Calculated properties

Compound	System	Functional	Remark	Result
amorphous indium-gallium oxide (1:2 In:Ga)	O atom (bonded to 2 In and 1 Ga at 1.87 to 2.11 Å), non-defective cell, melt-quench realization 8	r2SCAN	such values missed their lab check; a learned potential made the glass	¹⁷O NMR quadrupolar coupling parameter C_Q 5.43 MHz; electric field gradient asymmetry parameter 0.03
a-InGaZnO (In:Ga:Zn = 3:1:1)	O atom (bonded to 4 In at 2.13 to 2.25 Å), non-defective cell, melt-quench realization 8	HSE06 on r²SCAN geometries	such values missed their lab check; a learned potential made the glass; the sign means little, as η is near 1	¹⁷O NMR quadrupolar coupling parameter C_Q 2.84 MHz
a-InGaZnO (In:Ga:Zn = 2:3:1)	O atom (bonded to 2 In and 1 Ga; 3.09 Å from the defect) at interstitial H (charge +1; as a hydroxyl; nearest metals Ga at 2.5 Å, In at 2.6 Å, Ga at 2.7 Å, In at 2.9 Å and Ga at 2.9 Å)	r2SCAN	such values missed their lab check; a learned potential made the glass	¹⁷O NMR quadrupolar coupling parameter C_Q 4.40 MHz; electric field gradient asymmetry parameter 0.65
a-InGaZnO (In:Ga:Zn = 3:2:1)	O atom (bonded to 2 In, 1 Ga and 1 Zn; to 2 In and 1 Ga without the defect; 2.81 Å from the defect) at an O vacancy with one H 6.8 Å away (charge +1; as H on metal; the missing O was bonded to 2 In, 1 Ga and 1 Zn; the metals nearest to the vacant site are Zn at 1.9 Å, In at 1.9 Å, Ga at 2.3 Å, In at 2.5 Å and In at 3.4 Å)	HSE06 on r²SCAN geometries	such values missed their lab check; a learned potential made the glass; includes a lasting rearrangement of the glass	¹⁷O NMR quadrupolar coupling parameter C_Q -3.03 MHz
amorphous form of Ga<sub>2</sub>O<sub>3</sub>	O atom (bonded to 3 Ga at 1.86 to 2.02 Å) (the lower in coupling of 2 such), non-defective cell, melt-quench realization 6	r2SCAN	such values missed their lab check; a learned potential made the glass	¹⁷O NMR quadrupolar coupling parameter C_Q 5.17 MHz; electric field gradient asymmetry parameter 0.37
amorphous indium-zinc oxide (1:2 In:Zn)	O atom (bonded to 4 In at 2.16 to 2.21 Å), non-defective cell, melt-quench realization 3	HSE06 on r²SCAN geometries	such values missed their lab check; a learned potential made the glass; the sign means little, as η is near 1	¹⁷O NMR quadrupolar coupling parameter C_Q -1.18 MHz
amorphous indium-gallium oxide (3:1 In:Ga)	O atom (bonded to 4 In; 2.83 Å from the defect) at interstitial H (charge -1; as H on metal; nearest metals In at 1.9 Å, In at 2.0 Å, Ga at 2.7 Å, In at 3.2 Å and In at 3.2 Å)	HSE06 on r²SCAN geometries	such values missed their lab check; a learned potential made the glass; usually not the lowest form at this charge; includes a lasting rearrangement of the glass	¹⁷O NMR quadrupolar coupling parameter C_Q -0.99 MHz
amorphous indium-gallium oxide (1:5 In:Ga)	O atom (bonded to 2 In and 1 Ga; 3.63 Å from the defect) at an O vacancy (charge 0; the missing O was bonded to 1 In and 2 Ga; nearest metals Ga at 1.3 Å, Ga at 1.8 Å, In at 2.4 Å, Ga at 3.3 Å and Ga at 3.6 Å)	HSE06 on r²SCAN geometries	such values missed their lab check; a learned potential made the glass	¹⁷O NMR quadrupolar coupling parameter C_Q 6.68 MHz
amorphous In-Ga-Zn oxide (In:Ga:Zn = 10:1:1)	O atom (bonded to 3 In and 1 Zn; 2.86 Å from the defect) at an O vacancy with one H 2.5 Å away (charge -1; as H on metal; the missing O was bonded to 2 In and 1 Ga; the metals nearest to the vacant site are In at 1.4 Å, Ga at 1.6 Å, In at 2.2 Å, In at 3.2 Å and In at 3.5 Å)	LAK on r²SCAN geometries	such values missed their lab check; a learned potential made the glass; metals trap two of the electrons, and in HSE06 such forms are almost never as stable as charge +1	¹⁷O NMR quadrupolar coupling parameter C_Q -1.62 MHz
a-InGaZnO (In:Ga:Zn = 2:1:3)	O atom (bonded to 1 In and 2 Zn; 3.66 Å from the defect) at interstitial H (charge +1; as a hydroxyl; nearest metals Zn at 2.6 Å, Ga at 2.8 Å, In at 2.8 Å, In at 2.8 Å and Ga at 2.9 Å)	LAK on r²SCAN geometries	such values missed their lab check; a learned potential made the glass; includes a lasting rearrangement of the glass	¹⁷O NMR quadrupolar coupling parameter C_Q 4.63 MHz
a-InGaZnO (In:Ga:Zn = 1:1:4)	O atom (bonded to 2 Ga and 1 Zn; 2.41 Å from the defect) at an O vacancy (charge +2; the missing O was bonded to 1 In, 1 Ga and 2 Zn; nearest metals Zn at 2.1 Å, Zn at 2.3 Å, Ga at 2.3 Å, In at 2.6 Å and Ga at 2.9 Å)	HSE06 on r²SCAN geometries	such values missed their lab check; a learned potential made the glass	¹⁷O NMR quadrupolar coupling parameter C_Q 4.79 MHz
amorphous Ga-Zn oxide (Ga:Zn = 1:5)	O atom (bonded to 4 Zn; 3.08 Å from the defect) at an O vacancy holding one H (charge +1; as H on metal; the missing O was bonded to 5 Zn; nearest metals Zn at 2.1 Å, Zn at 2.1 Å, Zn at 2.4 Å, Zn at 2.4 Å and Zn at 2.8 Å)	LAK on r²SCAN geometries	such values missed their lab check; a learned potential made the glass	¹⁷O NMR quadrupolar coupling parameter C_Q -3.06 MHz